Calculated properties

With DFT-r2SCAN, we obtain for CoNi$_{2}$RhIr (No. 11) a net spin moment of 0.94 Bohr magnetons per atom.

With DFT-r2SCAN, we obtain for RaTcO$_{3}$ (No. 194) a net spin moment of 0.00 Bohr magnetons per atom.

Calculations on Y$_{5}$Pd$_{2}$ (No. 15) with DFT-r2SCAN yield a net spin moment of 0.05 Bohr magnetons per atom.

With DFT-r2SCAN, we obtain for BaO$_{2}$ (No. 62) a net spin moment of 0.00 Bohr magnetons per atom.

Calculations on K$_{3}$FeIn$_{2}$O$_{6}$ (No. 12) with r²SCAN+U yield a net spin moment of 0.00 Bohr magnetons per atom.

Calculations on Ba$_{3}$Ga$_{2}$Al$_{4}$ (No. 187) with DFT-r2SCAN yield a net spin moment of 0.01 Bohr magnetons per atom.

With DFT-r2SCAN, we obtain for Ag$_{2}$BiPuSe$_{4}$ (No. 10) a net spin moment of 0.00 Bohr magnetons per atom.

With DFT-r2SCAN, we obtain for Y2Ru3Ga5 (Ibam) a net spin moment of 0.05 Bohr magnetons per atom.